DFT results

Compound	Space group	Method	Result
BaMgTe2	Pnma	DFT (r2SCAN)	bulk modulus B_0 27 GPa
As1 Mn1 Rh1	P-62m	r2SCAN, from the optical spectrum	intraband plasma energy ħω_p 2.44 eV